formula, symmetry, case, method, remark, result
AlNi, "Pm-3m, no. 221", "K-for-Ni substitution (K(Ni)), rich limits set by the pure elements or spontaneous vacancies, ignoring other compounds", optB86b-vdW on r2SCAN geometries, not checked against measurements; may not be converged with the cell's size, "defect formation energy of dissolved K, Ni-rich chemical potentials, bulk K reference 6.39 eV; defect formation energy of dissolved K, Al-rich chemical potentials, bulk K reference 5.32 eV"
ScAl, Pm-3m, "B trapped at a vacancy of Sc, B next to 4 Al and 3 Sc, including the vacancy's formation, B taken from α-rhombohedral B, removed Sc referred to the pure element", r2SCAN+rVV10 on rescaled r2SCAN geometries, not checked against measurements; a site further from the vacancy may bind it more, E_sol (no ZPE) 2.71 eV
NiSi2, "Fm-3m, no. 225", Al interstitial (Al(i)), RPBE on r2SCAN geometries, not checked against measurements; it pushes an atom of Si off its site, Al defect formation energy (reference: elemental bulk Al) 2.88 eV
ZrC, Fm-3m, Ti on Zr's site, PBEsol on r2SCAN geometries, not checked against measurements, solution energy of Ti relative to bulk Ti and bulk Zr 0.58 eV